RhCl₃* → RhCl₂* + Cl* on Rh(111) precovered with 9.9 Si/nm², supercell area of 1.01 nm² | harmonic transition-state theory on rev-vdW-DF2 (remark: this method missed its lab check on clean surfaces' barriers; a bond is so stretched that an adsorbate may be little more than its pieces; it may split as it lands; may be too fast, as any rise to the separated fragments isn't counted) | log10 of the forward rate constant in s⁻¹ at 200 °C 9.9 | log10 of the forward rate constant in s⁻¹ at 300 °C 10.3 | log10 of the forward rate constant in s⁻¹ at 400 °C 10.6